At the rev-vdW-DF2 level, CHNH2* dissociation to CNH2* + H* over the Ru/Si-terminated CsCl-type RuSi(110) slab (remark: not checked against measurements) shows a reaction energy with each species adsorbed separately of 0.06 eV. According to rev-vdW-DF2, dissociation of adsorbed SiH2F into SiHF* and H* on Si-terminated t-WSi2(112) (tetragonal) (remark: not checked against measurements; the surface itself rearranges) has a reaction energy with each species adsorbed separately of -0.39 eV. At the r2SCAN+rVV10//rev-vdW-DF2 level, the reaction CH3C(CH3)C(CH3)CH3* → CH3C(CH2)C(CH3)CH3* + H* on Al-terminated RuAl(100) (remark: not checked against measurements) shows a reaction energy with each species adsorbed separately of -0.37 eV. At the r2SCAN+rVV10//rev-vdW-DF2 level, the dissociation of adsorbed RhO2 into adsorbed RhO and O on Rh(211) (remark: this method puts whole depositions too far uphill; the slab's lower magnetic state isn't used) shows a reaction energy with each species adsorbed separately of -0.24 eV. According to HSE06-D3(BJ)//r2SCAN+rVV10 with a ωB97M-V cluster correction, the reaction RuO4 → RuO3(H)* + O(H)* (in which its Ru-O bond parts, with what it took from the surface in brackets) on 4H-SiC(0001) surface with each outermost Si atom capped by a single H (0.98 nm² supercell) (remark: not checked against measurements; a structure isn't fully relaxed; on the hexagonally stacked one of this polytype's two terraces) has an energy of the adsorbed products relative to the separated reactants of -7.24 eV. At the optB88-vdW//r2SCAN+rVV10 level, the reaction O-H* + WCl5 → O-WCl4* + HCl on a-Al2O3 (7.2 OH/nm²) (1.11 nm² supercell) (remark: not checked against measurements; one patch of a glass that a learned potential made; the slab has a lower form) shows an energy of the adsorbed products relative to the separated reactants of -2.14 eV, a reaction energy from the separated reactants to the separated products of -1.64 eV and a product desorption energy of 0.50 eV. According to r2SCAN+rVV10//rev-vdW-DF2, the reaction CpH* → (Cp)* + H* on Mo/N-terminated β-Mo2N(001) (remark: not checked against measurements) has a reaction energy with each species adsorbed separately of 0.18 eV. According to optB88-vdW//rev-vdW-DF2, the reaction Ni(tmeda)Cl2* → Ni(tmeda)Cl* + Cl* on Al/Ni-terminated NiAl(110) (tmeda: tetramethylethylenediamine) (remark: this method puts whole depositions too far uphill) has a reaction energy with each species adsorbed separately of -0.89 eV. According to RPBE//rev-vdW-DF2, the reaction Al(CH3)I2* → Al(CH3)I* + I* on Al/Sc-terminated Al3Sc(111) (remark: this method puts whole depositions too far uphill) has a reaction energy with each species adsorbed separately of -0.22 eV. At the rev-vdW-DF2 level, the decomposition of chemisorbed or physisorbed AlF2I to surface-bound AlF2 and I on Al/Ir-terminated IrAl(110) (remark: this method puts whole depositions too far uphill; a pose with a barely broken bond is lower) shows a reaction energy with each species adsorbed separately of -0.39 eV. According to HSE06-D3(BJ)//r2SCAN+rVV10, the reaction O-H* + Ru(tmm)(CO)3 → O-Ru(CO)3(tmm·H)* (Ru(tmm)(CO)3 = tricarbonyl(trimethylenemethane)ruthenium) at a full inhibitor layer of butyl(dimethylamino)dimethylsilane (bound by SiMe2(nBu)(NMe2) + H* → SiC6H15* + C2H7N; 2.1 per nm²) on a-SiO2 (4.1 OH/nm²) (1.45 nm² supercell) (remark: not checked against measurements; one patch of a glass that a learned potential made; the slab has a lower form) has an energy of the adsorbed products relative to the separated reactants of 0.30 eV. At the RPBE//rev-vdW-DF2 level, CH3OH_ads → CH3O_ads + H_ads on silicon-terminated TiSi2(111) with the C54 structure (remark: not checked against measurements) shows a reaction energy with each species adsorbed separately of -0.64 eV. At the r2SCAN+rVV10//rev-vdW-DF2 level, dissociation of adsorbed cyclo[CH2CH2CH2CH2CH] into cyclo[CH2CH2CH2CHCH]* and H* on Co(0001) (remark: not checked against measurements) shows a reaction energy with each species adsorbed separately of -0.38 eV. According to optB88-vdW//rev-vdW-DF2, H transfer from CH3CH2OH* to hfac* to form Hhfac* and CH3CH2O* on the Ir(111) surface (Hhfac: hexafluoroacetylacetone (enol), hfac: hexafluoroacetylacetonate) (remark: not checked against measurements) has a reaction energy with each species adsorbed separately of 0.09 eV. According to RPBE//rev-vdW-DF2, the reaction MoO2Br* → MoO2* + Br* on Si-terminated tetragonal MoSi2(112) (remark: this method puts whole depositions too far uphill; the surface itself rearranges) has a reaction energy with each species adsorbed separately of -0.35 eV. According to optB88-vdW//r2SCAN+rVV10, the reaction N-H* + MoCp2H2 → N-MoH(C5H5)2* + H2 (MoCp2H2 = bis(cyclopentadienyl)dihydridomolybdenum) on AlN(0001) with 3/4 ML NH2 and 1/4 ML NH3 on the top-layer Al atoms (1.00 nm² supercell) (remark: not checked against measurements; other bonds change too; the polar slab has an unscreened field) has a reaction energy from the separated reactants to the separated products of 1.41 eV.